Q: What does PET-MAD-S 1.6 (machine-learned potential) give for galena (lead(II) sulfide) (+0.5% (110) biaxial strain)?
A: The strain energy is 0.422 meV/atom and the ⟨σ∥⟩ (tension positive) is 0.489 GPa.

Task: estimate the r2SCAN+rVV10 result for TaW2 (space group Fd-3m).
Answer: atomic volume 17.2 Å3/atom